Computed values

Sc₂RhPt₉ [P4/mmm] by r2SCAN -> volume 15.5 Å³ per atom
Tl₂Tm₂PaS₆ [C2/m] by r2SCAN+rVV10 -> volume 27.6 Å³ per atom
Ca₂HgF₆ [Immm] by r2SCAN -> volume 13.7 Å³ per atom
Hf₃Mn₂In₃ [P-62m] by r2SCAN -> volume 19.8 Å³ per atom
MgI₂·8H₂O [Cmce] by r2SCAN+rVV10 -> volume 11.5 Å³ per atom
BiGe₂Te₄ [Cmcm] by r2SCAN+rVV10 -> volume 28.9 Å³ per atom
RbCoNpS₃ [P2₁/m] by r2SCAN+rVV10 -> volume 25.9 Å³ per atom
Y₃Zn₄Ga₄ [Immm] by r2SCAN -> volume 19.3 Å³ per atom
LaBiO₃ [P2₁/c] by r2SCAN -> volume 17.1 Å³ per atom
NiIrSi2 [Pmc21] by r2SCAN -> volume 13.1 Å³ per atom
Ba₂ZnSnN [P2₁/m] by r2SCAN+rVV10 -> volume 28.8 Å³ per atom
BaSrRhAs [Amm2] by r2SCAN+rVV10 -> volume 27.8 Å³ per atom
Rh2PdSi2 [P4/mbm] by r2SCAN -> volume 13.3 Å³ per atom
MnSnTeO6 [P321] by r2SCAN+U -> volume 12.0 Å³ per atom
LaNi₃Sn₂ [P-62m] by r2SCAN -> volume 18.4 Å³ per atom
Mg₂AgGa [P4/mmm] by r2SCAN -> volume 18.3 Å³ per atom